DFT results

Compound	Symmetry	Case	Functional	Remark	Result
monoclinic HfO2	P21/c	F on O's site next to a vacancy of O, in its lowest form at each charge	HSE06	the supercell may bias an open shell's anisotropy; not checked against measurements	formation energy change ΔE$_{form}$ of the defect in charge state 0 for a -1.5% hydrostatic change in cell volume -8 meV; formation energy change ΔE$_{form}$ of the defect in charge state 0 for a +1.5% hydrostatic change in cell volume 5 meV; change in defect formation energy at -2% biaxial strain in the (001) plane for charge state 0 -10 meV; change in defect formation energy at +2% biaxial strain in the (001) plane for charge state 0 -77 meV; change in defect formation energy at -1% strain under uniaxial stress along [100], charge state 0 1 meV; change in defect formation energy at +1% strain under uniaxial stress along [100], charge state 0 -8 meV
bare Ru(0001) surface	-	C atom (bonded to 3 H and N; one of 4 alike) of intact adsorbed SiMe2(NMe2)2, coverage 0.99 per nm²	PBEsol ΔSCF on r2SCAN+rVV10 geometries	not checked against measurements	C 1s core-level shift relative to C bonded to 3 H and N in gas-phase SiMe2(NMe2)2 after adding the work function of the adsorbate-free surface -0.20 eV
an O vacancy holding one H in amorphous In-Ga-Zn oxide (In:Ga:Zn = 5:1:6)	-	charge -1, with H bonded to Zn at 1.66 Å, Zn at 1.71 Å, and 2.60 Å from the nearest O	r²SCAN	a learned potential made the glass; this method's wavenumbers just missed their lab check	highest harmonic wavenumber of H 1648 cm^-1; Bader charge of H -0.47 e
interstitial H near the interface of amorphous SiO$_2$ on amorphous InGaZnO$_4$ (model 2)	-	0.2 Å into the amorphous InGaZnO4 from interface 1, bonded to 1 O at charge +1, bonded to 1 In + 1 Zn at charge -1	HSE06	one site in one model	net spin moment, q = -1 0.00 Bohr magnetons; length of the shortest bond formed by the H atom, with In, charge state -1 1.763 Å; q$_{IAO}$(H), charge state -1 -0.32 e